Compound; System; Method; Remark; Core-level Zr 3d5/2 binding-energy shift (relative to the substrate's own line) [eV]
clean monoclinic ZrO2(-111) slab; "surface Zr atom (bonded to 6 O, and to O of the adsorbate; 1.4 Å below the adsorbate-free surface's top heavy atom) beside adsorbed atomic O, coverage 0.75 per nm²"; PBEsol ΔSCF on r2SCAN+rVV10 geometries; "its lab check passed, but had no case like this; less sure for a transition metal in a compound"; 0.21